Calculated properties

| Compound | Symmetry | Case | measured | Functional | Remark | Result |
|---|---|---|---|---|---|---|
| alpha-LiH₂N | - | neutral vacancy on the H sublattice (site 1 of 2), 32-atom cell, chemical potentials of the pure elements | - | DFT-PBE | doubtful: it includes the strain energy of another functional's geometry | formation enthalpy 2.28 eV |
| B20 PtAl | - | (001) surface, 4.9 Å thick film | - | WC | - | E_vac − E_F 4.80 eV |
| TiMoCN | #156 | neutral C-on-N antisite defect (next to 6 Mo), simulation box of 32 atoms | - | DFT-PBEsol | - | density of states within about 0.4 eV of the Fermi energy 0.362 states/eV per atom |
| SrB6 | Pm-3m | (311) surface, 5.0 Å film | - | DFT-PBEsol | - | γ_surf 2.42 J/m^2 |
| 2H-tungsten diselenide | - | vanadium dopant on a W site, biaxial ε_∥ = -0.5% on (0001), 12.5% V | - | vdW-DF-C09 | doubtful: the moment doesn't fit the electron count, so bands are partly filled on this k-mesh | net spin magnetic moment per cell 0.669 μ_B; largest local spin magnetic moment μ_spin 0.316 μ_B |
| sodium strontium phosphide NaSrP | #189 | - | - | MACE-MPA-0 (machine-learned potential) | - | formation energy per atom -0.81 eV per atom |
| PbFCl-type barium hydride chloride | - | neutral interstitial H, 24-atom cell, chemical potentials of the pure elements | - | DFT-PBE | doubtful: it includes the strain energy of another functional's geometry | formation enthalpy 1.86 eV |
| In₂Bi intermetallic | #194 | neutral vacancy on the Bi sublattice, 36-atom simulation cell, In-rich chemical potentials | - | DFT-PBE | doubtful: it includes the strain energy of another functional's geometry | formation enthalpy 0.44 eV |
| ordered Hg₀.₂₅Zn₀.₇₅S | #115 | neutral Hg-on-Zn antisite defect (site 1 of 2), biaxially strained by +1.2% in the (001) plane (ordered-cell indices), supercell of 32 atoms, chemical potentials of the pure elements | - | PBEsol+D3(BJ) | doubtful: it includes the strain energy of another functional's geometry | formation enthalpy 1.24 eV |
| ordered Ta₀.₅Nb₀.₅N | #25 | C dopant on a N site (next to 4 Nb and 2 Ta), doped with 25% carbon | - | DFT-r2SCAN | - | density of states within about 0.4 eV of the Fermi energy 0.323 states/eV per atom |
| φ-AgIn₂ | #140 | (101) surface, 4.5 Å thick film | - | DFT-PBE | - | γ_surf 0.51 J/m^2 |
| Co2As | Pnma | - | - | PET-OMat-S (machine-learned potential) | - | VRH shear modulus G 44.49 GPa; E_Hill 120.9 GPa; maximum phonon frequency at Γ (simulation cell) 316.1 cm-1 |
| cubic Laves phase ZrNi₂ | - | neutral Ni-on-Zr antisite defect, simulation box of 24 atoms | - | DFT-PBE | - | density of states within about 0.4 eV of the Fermi energy 0.888 states/eV per atom |
| zinc diphosphide | #92 | (001) surface, 9.2 Å thick film | - | PW91 | - | electron affinity (EA) 3.64 eV |
| Ca2Ni6P5 | I4/mmm | - | - | DFT-PBEsol | - | formation energy per atom -0.85 eV per atom |
| iridium palladium nickel germanide IrPd₂NiGe₂ | #115 | (001) surface, 6.4 Å thick film | - | DFT-PBE | - | E_vac − E_F 4.62 eV |
| barium aluminum tantalate | #225 | neutral vacancy on the Ta sublattice, simulation box of 40 atoms | - | DFT-PBEsol | - | computed maximum gap around the Fermi energy 3.543 eV; computed ε(lowest unoccupied) − ε(highest occupied) 0.000 eV |
| ordered W₀.₅Mo₀.₅Si₂ | - | (010)-oriented slab, ~8 Å thick ({001} of the parent tetragonal lattice) | - | DFT-PBEsol | - | E_vac − E_F 4.46 eV |
| NbMoAs2 | P-6m2 | (11-20) surface, 6.3 Å film | - | DFT-PBEsol | - | E_vac − E_F 4.23 eV |
| Ga₂Al₆SiN₇ | #6 | distant pair | - | PBE+D3(BJ) | doubtful: it includes the strain energy of another functional's geometry | E_int of the pair (< 0 for attraction) -0.988 eV |
| B20 cobalt monosilicide | #198 | (001) surface, 4.4 Å thick film | CoSi (P213): work function 4.87 eV (polycrystal) | WC | - | E_vac − E_F 4.61 eV |
| Sn₃Ge₂Si | #156 | (112̄0) surface, slab thickness 8.6 Å, H-passivated | - | DFT-PBE | - | electron affinity (EA) 3.94 eV |
| potassium sodium chloride K₂NaCl₃ | #139 | (110) surface, 6.2 Å thick film | - | DFT (LDA) | - | ionization potential 6.52 eV |
| Zn5SeTe4 | R3m | - | - | DFT-PBEsol | - | formation energy per atom -0.44 eV per atom |
| 1T-platinum diselenide | #164 | - | - | LDA+SOC | - | density of states within about 0.2 eV of the Fermi energy 0.253 states/eV per atom; mean carrier speed at the Fermi energy 4.732 10⁵ m/s |
| Al5As4Sb | R3m | - | - | DFT-PBEsol | - | reciprocal of the direction-averaged inverse hole effective mass 0.269 mₑ; VRH shear modulus G 36.54 GPa; E_Hill 92.81 GPa; single-crystal elastic constant C11 122.4 GPa; single-crystal elastic constant C12 42.36 GPa |
| Ga₂TeS₂ | #1 | - | - | DFT-PBE | - | K_0 27 GPa |
| Mg3Au | P63/mmc | (0001) surface, 12.8 Å film | - | AM05 | - | computed energy band gap 0.00 eV |
| Pt₂Sn₃ intermetallic | #194 | (0001) surface, 19.5 Å thick film | - | DFT-PBEsol | - | γ_surf 0.88 J/m^2 |
| ordered Zr₀.₂Ti₀.₈N | #87 | - | - | DFT-r2SCAN | - | mean atomic volume 10.1 A^3/atom |
| moganite (silicon dioxide) | #15 | (001) surface, 10.3 Å thick film | SiO2 (amorphous): electron affinity 0.9 eV (300 K, approximate) | PBE0@PBE | - | electron affinity (EA) 3.72 eV |
| HfTiO4 | I-4m2 | - | HfTiO4 (orthorhombic, Pbcn): optical gap 3.42 eV (nanostructure, nanocrystalline sputtered film, allowed indirect transition, optical transmission) | DFT-PBE | - | computed energy band gap 2.27 eV |